Calculated properties

Rb2CoF4 (I4/mmm)
functional: r²SCAN+U
constant-volume specific heat capacity at 298 K: 0.522 J/g·K

Hg3S2F2 (I213)
functional: r2SCAN
constant-volume specific heat capacity at 298 K: 0.233 J/g·K

Ag$_{2}$ScInS$_{4}$ (I$\bar{4}$, No. 82)
functional: r2SCAN
constant-volume specific heat capacity at 298 K: 0.364 J/g·K

AgAl5Se8 (P-42m)
functional: r²SCAN+rVV10
constant-volume specific heat capacity at 298 K: 0.361 J/g·K

TbSF (P4/nmm, No. 129)
functional: r2SCAN
constant-volume specific heat capacity at 298 K: 0.321 J/g·K

B-type Sm$_{2}$O$_{3}$
functional: r2SCAN
constant-volume specific heat capacity at 298 K: 0.298 J/g·K

AgBiP$_{2}$S$_{6}$ (P$\bar{1}$, No. 2)
functional: r²SCAN+rVV10
constant-volume specific heat capacity at 298 K: 0.378 J/g·K

Tl$_{2}$GeO$_{3}$ (Cmc2$_{1}$, No. 36)
functional: r²SCAN+rVV10
constant-volume specific heat capacity at 298 K: 0.234 J/g·K

CuS$_{2}$O$_{6}$F$_{2}$ (P$\bar{1}$, No. 2)
functional: r²SCAN+rVV10
constant-volume specific heat capacity at 298 K: 0.686 J/g·K

In$_{4}$As$_{3}$P (Pmm2, No. 25)
functional: r²SCAN+rVV10
constant-volume specific heat capacity at 298 K: 0.262 J/g·K

Sr$_{2}$ScAlO$_{5}$ (Cmc2$_{1}$, No. 36)
functional: r2SCAN
constant-volume specific heat capacity at 298 K: 0.533 J/g·K

ZnWO4 (C2/c)
functional: r²SCAN+rVV10
constant-volume specific heat capacity at 298 K: 0.352 J/g·K

Gd$_{5}$O$_{4}$(SeO$_{3}$)$_{2}$Br$_{3}$ (C2/m, No. 12)
functional: r2SCAN
constant-volume specific heat capacity at 298 K: 0.308 J/g·K

PtP2S6 (C2)
functional: r²SCAN+rVV10
constant-volume specific heat capacity at 298 K: 0.417 J/g·K

PbFCl-type SrBrF
functional: r2SCAN
constant-volume specific heat capacity at 298 K: 0.379 J/g·K

Lu$_{3}$(SeO$_{3}$)$_{4}$F (P6$_{3}$, No. 173)
functional: r2SCAN
constant-volume specific heat capacity at 298 K: 0.365 J/g·K

CsAgCl$_{2}$ (P4/nmm, No. 129)
functional: r²SCAN+rVV10
constant-volume specific heat capacity at 298 K: 0.312 J/g·K

CsEuAsS₃ (P2₁/c, no. 14)
functional: r²SCAN+rVV10
constant-volume specific heat capacity at 298 K: 0.308 J/g·K

stillwellite-type PrGeBO$_{5}$ (P3$_{1}$, No. 144)
functional: r2SCAN
constant-volume specific heat capacity at 298 K: 0.432 J/g·K

BaSn$_{2}$S$_{3}$ (P2$_{1}$/m, No. 11)
functional: r²SCAN+rVV10
constant-volume specific heat capacity at 298 K: 0.301 J/g·K

Ca$_{2}$TeF$_{2}$ (I4/mmm, No. 139)
functional: r2SCAN
constant-volume specific heat capacity at 298 K: 0.465 J/g·K

LaCoN$_{3}$ (P$\bar{1}$, No. 2)
functional: r2SCAN
constant-volume specific heat capacity at 298 K: 0.391 J/g·K

Y2SiO4S (Pbcm)
functional: r2SCAN
constant-volume specific heat capacity at 298 K: 0.490 J/g·K

NaPO$_{3}$NH$_{3}$ (P6$_{3}$, No. 173)
functional: r2SCAN
constant-volume specific heat capacity at 298 K: 0.950 J/g·K

Zr$_{2}$N$_{2}$S (P$\bar{3}$m1, No. 164)
functional: r2SCAN
constant-volume specific heat capacity at 298 K: 0.401 J/g·K

AgFe(CO$_{3}$)$_{2}$ (R$\bar{3}$, No. 148)
functional: r²SCAN+U
constant-volume specific heat capacity at 298 K: 0.557 J/g·K

LiSrSbS$_{3}$ (P2$_{1}$/c, No. 14)
functional: r2SCAN
constant-volume specific heat capacity at 298 K: 0.444 J/g·K

MoOF4 (P21/c)
functional: r²SCAN+rVV10
constant-volume specific heat capacity at 298 K: 0.617 J/g·K

VP2S6 (P1)
functional: r²SCAN+rVV10
constant-volume specific heat capacity at 298 K: 0.618 J/g·K

SrTi$_{4}$(PO$_{4}$)$_{6}$ (R$\bar{3}$, No. 148)
functional: r2SCAN
constant-volume specific heat capacity at 298 K: 0.663 J/g·K

MgBr$_{2}$ (P$\bar{3}$m1, No. 164)
functional: r²SCAN+rVV10
constant-volume specific heat capacity at 298 K: 0.386 J/g·K

LiUN$_{2}$ (I4$_{1}$/amd, No. 141)
functional: r2SCAN
constant-volume specific heat capacity at 298 K: 0.296 J/g·K